Computed values

We ran HISS on a Ge dangling bond (backed by three Ge) near the interface of GeO2 on Ge(001) (1.5 Å into the Ge from interface 2, total charge +1, reaction: Ge-H + H on an anion → bare Ge + H2) (remark: one path at one site in one model; the reactants have a lower arrangement; not checked against measurements) and found that its initial-state energy EIS referenced to an isolated neutral DB, H2(g) and a hole at the germanium valence band edge is -0.52 eV.